r2SCAN+rVV10 gives tetragonal hafnyl nitrate (HfO(NO₃)₂) (I-4) a net magnetic moment of 0.00 μB/atom.
r2SCAN meta-GGA predicts that monoclinic Gd₂W₂O₉ (P2₁/c) (remark: the magnetic order is undecided) has a net magnetic moment of 0.00 μB/atom.